Calculated properties

Calculations on zuktamrurite (FeP2) ((001) biaxial strain, ε = +4.5%) with r²SCAN (remark: doubtful) yield a hole effective mass (harmonic mean over directions) of 4.118 m_e.
Calculations on SnSi2O6 [C2] with GGA-PBE (remark: doubtful) yield a hole effective mass (harmonic mean over directions) of 3.143 m_e.